bare bixbyite Y2O3(111), recoil ejection of O from the surface, kick along the outward normal to the O atom, which has 3 O-Y bonds to the surface and is outermost, 1.94 nm² cell at 0 K by r2SCAN molecular dynamics (remark: not checked against measurements; from the kinematics of one elastic head-on hit from behind, so not a sputtering threshold) → kinematic minimum of the He ion energy for producing the threshold recoil 15.4 eV, kinematic minimum of the Ne ion energy for producing the threshold recoil 10.0 eV, kinematic minimum of the Ar ion energy for producing the threshold recoil 12.1 eV, kinematic minimum of the Kr ion energy for producing the threshold recoil 18.4 eV, kinematic minimum of the Xe ion energy for producing the threshold recoil 25.5 eV, electron energy at which the maximum energy transfer T_max equals the threshold recoil energy 67.6 keV
I/Cu(111) at a coverage of 6.1 atoms/nm², recoil ejection of I from the surface, kick along the outward normal to the I atom, which has 3 I-Cu bonds to the surface and is outermost, 0.66 nm² cell at 0 K by r2SCAN molecular dynamics (remark: this method missed its lab check on differences between elements' cohesive energies; may be off, as the trajectory didn't conserve energy well; from the kinematics of one elastic head-on hit from behind, so not a sputtering threshold) → kinematic minimum of the He ion energy for producing the threshold recoil 25.7 eV, kinematic minimum of the Ne ion energy for producing the threshold recoil 6.43 eV, kinematic minimum of the Ar ion energy for producing the threshold recoil 4.18 eV, kinematic minimum of the Kr ion energy for producing the threshold recoil 3.18 eV, kinematic minimum of the Xe ion energy for producing the threshold recoil 3.05 eV, electron energy at which the maximum energy transfer T_max equals the threshold recoil energy 153 keV